First-principles data

amorphous InGaZnO4, In atom (bonded to 5 O; 3.89 Å from the defect) at an O vacancy holding two H (charge +2; as one H on metal and a hydroxyl; the missing O was bonded to 1 Ga and 3 Zn; nearest metals Zn at 1.8 Å, Zn at 1.9 Å, Zn at 2.7 Å, Ga at 3.1 Å and In at 3.4 Å) by LAK on r2SCAN geometries (remark: such values missed their lab check, which had only other elements; a learned potential made the glass) -> ¹¹⁵In quadrupolar coupling constant C_Q 249 MHz